Simulation summary

crystal	space group	case	method	VBM depth below vacuum [eV]
scandium gallium aluminum oxide ScGaAl$_{2}$O$_{6}$	P$\bar{3}$m1, no. 164	(10$\bar{1}$0) surface, 5.4 Å thick layer	r²SCAN	6.6
TeSe2	C2/m	sheet, 1 layer	rVV10	5.5
orthorhombic perovskite CaVO$_{3}$	-	(100) surface, 8.0 Å thick layer	HSE06	5.4
InGa$_{3}$N$_{3}$As	Cm, no. 8	(010) surface, 3.5 Å thick layer	PBEsol	5.5
ordered Ga$_{0.5}$Al$_{0.5}$Bi	I$\bar{4}$2d, no. 122	(110) surface, 4.5 Å thick layer	HSE12	5.0
LaAgOSe	P4/nmm, no. 129	(100) surface, 10.2 Å thick layer	LDA	4.0
fergusonite GdTaO$_{4}$	C2/c, no. 15	(010) surface, 5.5 Å thick layer	r²SCAN	7.3
orthorhombic-I ZrO$_{2}$	-	(010) surface, 15.1 Å thick layer	r²SCAN	7.4